The ligand transfer F* + BCl3 → Cl* + BFCl2, which hands Cl to a top In atom (originally bonded to 6 F; already with 2 Cl in place of as many F) on InF3(01-12) slab (lateral cell area of 1.17 nm²) was studied in RPBE//r2SCAN+rVV10 (remark: not checked against measurements; other bonds change too; the product has a lower form), where its reaction energy from the separated reactants to the separated products equals 0.01 eV and its E_des(product) equals -0.12 eV.
Within LAK on r2SCAN geometries, an In atom (bonded to 5 O; 3.69 Å from the defect) at an O vacancy holding two H (charge +2; as one H on metal and a hydroxyl; the missing O was bonded to 3 Ga; nearest metals Ga at 2.0 Å, Ga at 2.1 Å, Ga at 2.3 Å, Ga at 2.8 Å and Ga at 3.1 Å) in amorphous In-Ga oxide (In:Ga = 1:2) (remark: such values missed their lab check, which had only other elements; a learned potential made the glass) is found to have a ¹¹⁵In NMR quadrupolar coupling parameter C_Q of 111 MHz.
the reaction Al(CH3CH(CH2)CH3)F2* → Al(CH3CH(CH2)CH3)F* + F* on Al-terminated D023-ZrAl3(110) was studied in harmonic transition-state theory on RPBE//rev-vdW-DF2, where its 200 °C forward rate constant, log10(k/s⁻¹) equals 8.5, its 300 °C forward rate constant, log10(k/s⁻¹) equals 9.4, its 400 °C forward rate constant, log10(k/s⁻¹) equals 9.9, its lg(k_rev/s⁻¹) at 300 °C, site-normalised, unit coverages equals 11.2 and its base-10 logarithm of the reactive sticking coefficient at 300 °C equals 0.0.
Within optB88-vdW//rev-vdW-DF2, dissociation of adsorbed HF into adsorbed F and H on Si-terminated Mo3Si(110) precovered with 8.9 F per nm² (simulation cell of 1.35 nm² in the surface plane) (remark: the same calculation in rev-vdW-DF2 missed its lab check on clean surfaces' barriers; the surface itself rearranges) is found to have a barrier height from the adsorbed reactant to the transition state of 0.94 eV and a reverse barrier referenced to the products adsorbed separately of 1.36 eV.
polar orthorhombic (Pca21) Hf0.5Zr0.5O2 with Sr on 3.12% of the cation sites and compensating vacancies on 1.56% of the O sites ((111) film at -1% biaxial strain, one quasi-random Zr16Hf15SrO63 cell, uniform polarization reversal through the tetragonal structure) was studied in HSE06 on r2SCAN+rVV10 geometries (remark: not checked against measurements), where its activation barrier for ferroelectric switching equals 54.5 meV per formula unit.
Within r2SCAN meta-GGA, the 10 O atoms (those within 4 Å of the defect) at interstitial H (charge -1; as H on metal; nearest metals Zn at 1.7 Å, Zn at 1.8 Å, Zn at 2.4 Å, Zn at 3.0 Å and Zn at 3.3 Å) in amorphous oxide of In and Zn in the atomic ratio 1:3 (remark: not checked against measurements; a learned potential made the glass; it may ionize in a larger cell; usually not the lowest form at this charge; without the cell's charged background, about 0.2 eV higher per unit of positive charge) is found to have a mean initial-state ΔEB(O 1s) relative to the same atoms with no defect of -0.14 eV.
AlN (P63mc) at a doping level of 3.0×10²¹ cm⁻³ (6.25% substitution of Al by C) (neutral dopant array, unrelaxed cell (undoped r2SCAN lattice), site symmetry m, SOC off) was studied in r2SCAN meta-GGA (remark: not checked against measurements), where its doping-induced valence-band-edge shift ΔEv for the lowest split component (majority spin) equals -0.073 eV, its spectral weight carried by the lowest level split from the top of the valence band, for majority spin equals 67 %, its dopant-induced shift ΔE of the second-lowest sublevel of the majority-spin valence-band edge equals 0.516 eV and its spectral weight of the second-lowest-energy component of the split valence band maximum in the majority-spin channel equals 16 %.
GaN (P63mc) at a doping level of 1.2×10²¹ cm⁻³ (2.78% substitution of N by Bi) (neutral dopants in a periodic supercell, undoped r2SCAN lattice parameters, without SOC) was studied in r2SCAN meta-GGA (remark: not checked against measurements), where its Ev(doped) − Ev(undoped) for the lowest sublevel of the split edge equals -0.146 eV, its spectral weight carried by the lowest component of the split valence band maximum equals 79 %, its energy shift upon doping of the second-lowest component of the split valence band maximum equals 1.408 eV and its spectral weight carried by the second-lowest component of the split valence band maximum equals 13 %.
Within r2SCAN+rVV10, the etch step (*Ge)SiHF2 → *GeH + SiF2(g) (SiF2 leaving) on Ge(111) with a single hydrogen atom chemisorbed on each first-layer germanium atom (periodic slab with a lateral area of 1.25 nm²) is found to have a Ge-H distance at the transition state (a bond that the reaction forms) of 1.89 Å, a silicon–hydrogen separation in the transition state for the bond that breaks of 1.71 angstrom, a silicon–germanium separation in the transition state for the bond that breaks of 2.44 angstrom and a TS imag. freq. (lower limit) of 416 cm-1.
the wet-etch intermediate for aqueous cleavage of the Si-N bond in SiF3-N(SiH3)2, a cluster representing silicon nitride, by OH⁻ (no further explicit waters, etchant at 1 mol/L, associative path; at this point: adduct) was studied in ωB97M-V/SMD//B3LYP-D4, where its WBI(Si–N_leaving) equals 0.70, its q_IAO(central Si) equals 1.95 e, its partial charge on the leaving nitrogen from intrinsic atomic orbital analysis equals -1.34 e and its Wiberg index of the Si–O bond just formed equals 0.71.
Within HSE06 hybrid DFT, an O vacancy with added NH near the a-HfO2/a-SiO2 interface (1.2 Å from interface 1 on the amorphous HfO2 side) (remark: one site in one model; a metastable level; the passivant doesn't stay bonded at the defect; includes a wider rearrangement of the stack; this method missed its lab check) is found to have an Et − Ev (+3/+2), a-HfO2 of 2.20 eV.
The reaction HCl(g) → Cl* + H* (dissociative adsorption; Cl goes to the In adatom and H to the In rest atom) at an adatom and the nearest rest atom (bare In and bare In) on InN (0001) surface, 2×2, In adatoms, otherwise adsorbate-free (1.30 nm² slab cell) was studied in r2SCAN+rVV10, where its transition-state interatomic distance of the Cl–In bond made in the reaction equals 2.86 angstrom, its transition-state interatomic distance of the H–In bond made in the reaction equals 2.41 angstrom, its R(Cl-H) in the transition-state geometry, bond broken equals 1.43 angstrom and its lower-bound estimate of the transition structure's imaginary frequency equals 148 cm-1.
A nitrogen substitutional on oxygen next to a phosphorus substitutional on silicon (NO–PSi) in zircon-type ZrSiO4 (charge -2, Cs symmetry, atom: the defect's N, with 1 P, 2 Zr and 2 O as neighbours) was studied in r2SCAN meta-GGA, where its Einstein wavenumber ν̃_E in the stiffest direction with the remaining atoms held fixed equals 993 cm-1, its single-atom vibrational frequency along the axis of intermediate stiffness with all other atoms frozen equals 635 cm-1 and its Einstein-oscillator wavenumber ν̃_E for one atom vibrating along its axis of smallest force constant in an otherwise rigid lattice equals 324 cm-1.
Within rev-vdW-DF2, an ordered monolayer of the thiol C7H8S (R-SH → RS* + ½ H2, R = benzyl) on clean NiAl(110) surface (packing density 3.46 molecules/nm², 2 per supercell) (remark: this kind of calculation missed its lab check) is found to have a film thickness from the topmost atom of the uncoated substrate to the topmost atom of the monolayer, ignoring hydrogen of 6.2 angstrom.
a free-standing (001) slab of monoclinic (P21/c) ZrO2 with 6 cation layers ((2×1) slab cell, clean, 2 In-for-Zr substitution and 1 V_O per 54 Å² surface unit cell, dopants in the surface cation plane) was studied in r2SCAN+rVV10 (remark: not checked against measurements), where its mean Δ bond vector, doped vs undoped, in cation layer 1 from the dopant-side face equals 0.49 angstrom, its mean Δ bond vector, doped vs undoped, in cation layer 2 from the dopant-side face equals 0.22 angstrom, its mean Δ bond vector, doped vs undoped, in cation layer 3 from the dopant-side face equals 0.07 angstrom, its mean Δ bond vector, doped vs undoped, in cation layer 4 from the dopant-side face equals 0.03 angstrom, its mean Δ bond vector, doped vs undoped, in cation layer 5 from the dopant-side face equals 0.02 angstrom and its mean Δ bond vector, doped vs undoped, in cation layer 6 from the dopant-side face equals 0.02 angstrom.
A barium substitutional on hafnium next to a sulfur substitutional on oxygen (BaHf–SO) in monoclinic hafnium oxide (charge +1, spin 1/2, on the O site with 3 Hf at a mean 2.08 Å, about C1 symmetry, nucleus: S with 2 O at 1.66 to 2.02 Å, 3 Hf at 2.48 to 3.21 Å and 1 Ba at 2.84 Å, part of the defect and with the most spin) was studied in HSE06 hybrid DFT (remark: this charge is never the stable one; the sign means little, as η is near 1), where its ³³S NQCC equals -48.1 MHz and its asymmetry parameter η equals 0.94.